First-principles data

Calculations on a stack of La-doped HfO2/SiO2 on Si(001) (interface 3, the second interface of SiO2 with HfO2) with HSE06 (remark: one small model of the interface; this method missed its lab check) yield a VBM of a-SiO2 referenced to the VBM of a-HfO2 of -0.96 eV and a conduction band edge offset between amorphous SiO2 and amorphous HfO2 (positive when the SiO2 edge is lower) of -0.96 eV.